Computed values

crystal, symmetry, case, theory, remark, result
zinc-blende Ge₀.₅Si₀.₅, -, "iron at an interstitial site (Feᵢ), under the most favourable growth conditions for the dopant, Δμ_Fe = -0.84 eV relative to the elemental phase", r²SCAN with HSE06 band edges, a lower state may be missing; the defect may not keep this charge in a larger cell; not checked against measurements, E_form at the VBM (q = +2) 2.86 eV; E_form at the VBM (q = -1) 4.17 eV
rutile TiO2, P42/mnm, "interstitial H, in the growth that favours it most, with chemical potentials relative to the elements of -0.71 eV for H", r²SCAN with HSE06 band edges + a polaron self-interaction correction, not checked against measurements, E_form at the VBM (q = 0) 1.26 eV